Computed values

[rVV10] Sn4Ge4Se7Te (#6), V_Sn⁰ (site 4 of 4), 32-atom cell: calculated energy of the lowest unoccupied state relative to the highest occupied state = 0.000 eV
[HSE06] PbSi3O8 (#5): calculated energy of the lowest unoccupied state relative to the highest occupied state = 3.686 eV